compound & space group & case & method & volume [Å³/atom] \\
\hline
Co$_2$NbB$_2$ & I4/mmm & - & DFT-r2SCAN & 9.5 \\
LuZrTi2P2 & I4mm & +0.75% biaxial strain in the (001) plane & DFT-HSE06 & 17.2 \\